DFT results

r2SCAN predicts that Ta2Al3 in C2/m (on the lattice of V2Al3) has a nearest-neighbor distance averaged over all atoms of 2.613 Å and an average nearest-neighbor distance at the 9-coordinate Ta site of 2.689 Å.
PET-MAD-S 1.6 (machine-learned potential) gives Sc2YAl2N5 in #166 (remark: doubtful: the k-mesh, or the interpolation on it, may be too coarse) a directionally averaged lattice thermal conductivity κ_L at 300 K of 8.472 W/mK, a c-axis phonon thermal conductivity κ_ph at T = 300 K of 7.796 W/mK and an isotopically pure lattice thermal conductivity κ_pure at 300 K, averaged over x, y and z of 8.473 W/mK.
PBEsol predicts that FeNi3B2 in #42 (remark: not the ground state) has a formation energy from the elements of -0.31 eV/atom.
r2SCAN gives AuMg5 in P-62m a D_calc of 4.439 g/cm³, a nearest-neighbor distance averaged over all atoms of 2.962 Å, a lattice constant a of 5.314 Å, a c of 4.871 Å and an average nearest-neighbor distance at the 12-coordinate Mg site of 3.046 Å.
HISS gives Sn3NO4F3 in R3 a calculated direct band gap of 3.326 eV.
HSE06 gives AgPO3 in #12 a formation energy from the elements of -1.39 eV/atom.
MACE-MPA-0 (machine-learned potential) predicts that Cu2AgSbTe4 in #12 (remark: doubtful: the cell and its end members may not have kept one structure) has an energy of mixing ΔE_mix (reference states: Ag3SbTe4 and Cu3SbTe4, both in space group C2/m) of 14.87 meV per atom.
SevenNet-0+D3(BJ) (machine-learned potential) gives LiYOSe in R3m (remark: doubtful: it relaxed to a cell whose proportions differ from the given one's by over 8%) a min. optical phonon freq. at Γ (imag. as negative) of 115.0 cm⁻¹.
LDA predicts that BiO2 in #15 ([001] axis strained uniaxially by +3%) has an energy difference ΔE with respect to the unstrained lattice of 4.516 meV per atom and a stress along the uniaxial loading direction (positive for tension) of 3.408 GPa.
HISS gives Hf3P4 in #166 (remark: without LO-TO splitting) a highest optical phonon frequency at Γ of 361 cm⁻¹.
MACE-MPA-0 (machine-learned potential) predicts that Sr2TiPbO6 in #225 has a min. optical phonon freq. at Γ (imag. as negative) of -167.1 cm⁻¹.
PBEsol predicts that La3Al in #139 (remark: doubtful) has a resistivity ρ at 300 K of 93.0 μΩ·cm.